tetragonal Al2GaInN4 (P-42m, No. 111) by rSCAN => average electron effective mass 0.23 m₀
PbAg2S2 (P-3m1) by vdW-DF-C09 => average electron effective mass 0.14 m₀
tetragonal Zn2MgO3 (I-4m2, No. 119), [001] axis strained uniaxially by +1.5% by RPBE+D3 => average electron effective mass 0.23 m₀
rhombohedral AlBNAs (R3m, No. 160) by LAK => average electron effective mass 0.38 m₀